Computed values

KReO4 (I41/a) by r²SCAN → electric field gradient Vzz at K -0.81 ×10²¹ V/m², η of the EFG at K 0.00, magnitude of the K quadrupole coupling constant 1.19 MHz, highest pure quadrupole resonance frequency of potassium 0.593 MHz, electric field gradient Vzz at Re 3.85 ×10²¹ V/m², η of the EFG at Re 0.00
tetragonal Y2PdIn (#123) by r²SCAN → electric field gradient Vzz at Y 1.20 ×10²¹ V/m², η of the EFG at Y 0.00, electric field gradient Vzz at Pd 2.46 ×10²¹ V/m², η of the EFG at Pd 0.00, magnitude of the Pd quadrupole coupling constant 39.2 MHz, highest pure quadrupole resonance frequency of palladium 11.8 MHz
orthorhombic HfNiAs (#62) by r²SCAN → electric field gradient Vzz at Hf 6.90 ×10²¹ V/m², η of the EFG at Hf 0.68, magnitude of the Hf quadrupole coupling constant 562 MHz, highest pure quadrupole resonance frequency of hafnium 114 MHz, electric field gradient Vzz at Ni 1.89 ×10²¹ V/m², η of the EFG at Ni 0.42
monoclinic La3Ag2Ga4 (#12) by r²SCAN → electric field gradient Vzz at Ag 17.6 ×10²¹ V/m², η of the EFG at Ag 0.05
LaY2Ni6 (P6/mmm) by r²SCAN → electric field gradient Vzz at La -3.41 ×10²¹ V/m², η of the EFG at La 0.00, magnitude of the La quadrupole coupling constant 17.0 MHz, highest pure quadrupole resonance frequency of lanthanum 3.64 MHz, electric field gradient Vzz at Y -4.91 ×10²¹ V/m², η of the EFG at Y 0.00
MgSn3Br8 (C222) by r²SCAN+rVV10 → electric field gradient Vzz at Mg -0.114 ×10²¹ V/m², η of the EFG at Mg 0.09, magnitude of the Mg quadrupole coupling constant 0.547 MHz, highest pure quadrupole resonance frequency of magnesium 0.164 MHz
1T-Gd2CCl2 (#164) by r²SCAN+rVV10 → electric field gradient Vzz at Cl 0.38 ×10²¹ V/m², η of the EFG at Cl 0.07, magnitude of the Cl quadrupole coupling constant 0.751 MHz, highest pure quadrupole resonance frequency of chlorine 0.376 MHz
orthorhombic Zr4V3WFe4 (#38) by r²SCAN → electric field gradient Vzz at W -19.5 ×10²¹ V/m², η of the EFG at W 0.60
tetragonal Na2CdSiS4 (#82) by r²SCAN → electric field gradient Vzz at Cd 3.13 ×10²¹ V/m², η of the EFG at Cd 0.00, electric field gradient Vzz at Si 1.01 ×10²¹ V/m², η of the EFG at Si 0.00, electric field gradient Vzz at S 10.9 ×10²¹ V/m², η of the EFG at S 0.56
YNi4Rh2 (I4/mmm) by r²SCAN → electric field gradient Vzz at Y 0.84 ×10²¹ V/m², η of the EFG at Y 0.00, electric field gradient Vzz at Ni -1.47 ×10²¹ V/m², η of the EFG at Ni 0.38, magnitude of the Ni quadrupole coupling constant 5.75 MHz, highest pure quadrupole resonance frequency of nickel 2.94 MHz
Nb2C (Pnma) by r²SCAN → electric field gradient Vzz at C -0.38 ×10²¹ V/m², η of the EFG at C 0.81
hexagonal Gd3MnGaS7 (#173) by r²SCAN → electric field gradient Vzz at Gd -10.9 ×10²¹ V/m², η of the EFG at Gd 0.35, magnitude of the Gd quadrupole coupling constant 335 MHz, highest pure quadrupole resonance frequency of gadolinium 171 MHz, electric field gradient Vzz at Mn -0.21 ×10²¹ V/m², η of the EFG at Mn 0.03
tetragonal CaAg2AlS4 (#121) by r²SCAN → electric field gradient Vzz at Ag 11.8 ×10²¹ V/m², η of the EFG at Ag 0.00, electric field gradient Vzz at Ca -2.64 ×10²¹ V/m², η of the EFG at Ca 0.00, magnitude of the Ca quadrupole coupling constant 2.60 MHz, highest pure quadrupole resonance frequency of calcium 0.557 MHz
C4H6ClN3O5 (Pca21) by r²SCAN+rVV10 → electric field gradient Vzz at Cl -0.68 ×10²¹ V/m², η of the EFG at Cl 0.77, magnitude of the Cl quadrupole coupling constant 1.34 MHz, highest pure quadrupole resonance frequency of chlorine 0.735 MHz
rhombohedral YSc2Cu2Ga2 (#166) by r²SCAN → electric field gradient Vzz at Cu 5.10 ×10²¹ V/m², η of the EFG at Cu 0.00, magnitude of the Cu quadrupole coupling constant 27.1 MHz, highest pure quadrupole resonance frequency of copper 13.6 MHz, electric field gradient Vzz at Ga 4.07 ×10²¹ V/m², η of the EFG at Ga 0.00
Nb5GaSi2 (I4/mcm) by r²SCAN → electric field gradient Vzz at Ga 4.25 ×10²¹ V/m², η of the EFG at Ga 0.00, magnitude of the Ga quadrupole coupling constant 17.6 MHz, highest pure quadrupole resonance frequency of gallium 8.79 MHz, electric field gradient Vzz at Si 2.98 ×10²¹ V/m², η of the EFG at Si 0.35